monoclinic BiSnTe3 (P2_1/m)
functional: HSE06
remark: doubtful
N(E) within ~0.2 eV of E_F: 0.424 states/eV per atom

orthorhombic Ni2WSi3 (Pmc2_1), +0.75% equibiaxial strain in (100)
functional: PET-OMAD-S (machine-learned potential)
mean atomic volume: 13 Å^3/atom

W4S6TeSe (P1)
functional: rev-vdW-DF2
theoretical energy gap: 0.9 eV

rhombohedral HfLu2MgO6 (R3)
functional: PBEsol
mass density: 8.764 g/cm3
average nearest-neighbour interatomic distance: 2.077 Å
unit-cell edge length a: 5.457 Å
c lattice constant: 14.30 Å
mean distance d_avg of the 6 nearest atoms from the Lu site: 2.236 Å

orthorhombic Al4Rh3Co2 (Pmmm)
functional: PBEsol
heat of formation: -0.3 eV atom⁻¹

tetragonal PbZrSn2O6 (P4mm), at 7.5 gigapascals
functional: HSE12
theoretical lowest direct band-gap energy E_dir: 3.597 eV

Sc4PtInAlGa (R3m)
functional: r²SCAN
mass density: 6.180 g/cm3
average nearest-neighbour interatomic distance: 2.800 Å
unit-cell edge length a: 4.774 Å
c lattice constant: 23.95 Å
mean distance d_avg of the 14 nearest atoms from the In site: 3.170 Å

tetragonal Zn2RuTi3 (I4/mmm), ordered, space group I4/mmm, 67% unlike pairs
functional: r²SCAN
mean atomic volume: 15 Å^3/atom